LaNiCuSn2 [P4/nmm] by r2SCAN -> shear modulus 36 GPa, Young's modulus 96 GPa
monoclinic Mg2Ge3O8 [C2/m] by r2SCAN -> shear modulus 93 GPa, Young's modulus 235 GPa
monoclinic MnInTeO6 [Pc] by r2SCAN+U -> shear modulus 74 GPa, Young's modulus 196 GPa
trigonal CaZn2As2 [P-3m1] by r2SCAN+rVV10 -> shear modulus 42 GPa, Young's modulus 104 GPa
orthorhombic In4As3P [Pmm2] by r2SCAN+rVV10 -> shear modulus 30 GPa, Young's modulus 77 GPa
monoclinic MnPdSb6 [C2/m] by r2SCAN -> shear modulus 33 GPa, Young's modulus 82 GPa
tetragonal molybdenum monoboride (MoB) [I41/amd] by r2SCAN -> shear modulus 217 GPa, Young's modulus 533 GPa; vs experiment: Young's modulus = 345 GPa (α, 298 K)
trigonal LiLuTe2 [P3m1] by r2SCAN -> shear modulus 12 GPa, Young's modulus 31 GPa
tetragonal Pr2ZnSb4 [P-4m2] by r2SCAN -> shear modulus 31 GPa, Young's modulus 81 GPa
orthorhombic YCo2Ga3 [Cmcm] by r2SCAN -> shear modulus 52 GPa, Young's modulus 136 GPa
monoclinic CaBr4 [C2/m] by r2SCAN -> shear modulus 4 GPa, Young's modulus 12 GPa
hexagonal Zr10Ga3Bi3 [P-62m] by r2SCAN -> shear modulus 54 GPa, Young's modulus 139 GPa